crystal & space group & theory & remark & enthalpy of formation [eV/atom] \\
\hline
AgO$_4$PSr & Cmcm & MACE-MPA-0 (machine-learned potential) & - & -2.3 \\
AuCa$_2$Pd$_3$ & R$\bar{3}$m & r²SCAN+rVV10 & - & -0.7 \\
BaSiSe3 & C2/m & LAK & - & -1.3 \\
Ge$_2$Pb$_3$Si$_3$ & Pmm2 & DFT (PBEsol) & - & 0.3 \\
Ge$_3$Si$_2$Zr & P3m1 & LAK & - & 0.2 \\
HfMnPdTi & P4mm & DFT (PBEsol) & - & -0.5 \\
B$_2$ClFSe$_2$ & Amm2 & rVV10 & - & -0.9 \\
Pt$_6$Sc$_4$TiV & C2/m & rMS-RPBEl & doubtful: it includes the strain energy of another functional's geometry & -1.0 \\
Ba$_2$CuNi & Amm2 & MACE-MPA-0 (machine-learned potential) & doubtful: it relaxed to a cell whose proportions differ from the given one's by over 8% & 0.0 \\
Ge$_5$Pb$_3$ & R3m & vdW-DF-C09 & - & 0.2 \\
Bi$_3$S$_4$SbTe$_2$ & Pm & HSE06+D3(BJ) & - & -0.3 \\
AsGa$_4$Sb$_3$ & P3m1 & LAK & doubtful: it includes the strain energy of another functional's geometry & -0.3 \\
Cr$_3$MoW$_2$ & Amm2 & RPA@r²SCAN & - & 0.1 \\
BaRbSb & P6$_3$/mmc & MACE-MPA-0 (machine-learned potential) & - & -0.8 \\
InGa4NAs4 & R3m & LAK & doubtful: it includes the strain energy of another functional's geometry & -0.4 \\
Be4S3O & P-43m & r²SCAN+rVV10 & - & -1.5 \\